According to DFT-PBE, SrHfO3 in Pm-3m (on the lattice of SrTiO3) has a bulk modulus of 296 GPa.
According to DFT-r2SCAN, trigonal ordered Cd$_{0.5}$Zn$_{0.5}$O in P3m1, no. 156 has a bulk modulus of 120 GPa.
At the MACE-MPA-0 (machine-learned potential) level, monoclinic TiSn$_{2}$SiO$_{8}$ in C2/m, no. 12 shows a bulk modulus of 202 GPa.
At the PET-OMat-S (machine-learned potential) level, monoclinic Ga$_{4}$P$_{2}$AsSb in Cm, no. 8 shows a bulk modulus of 60 GPa.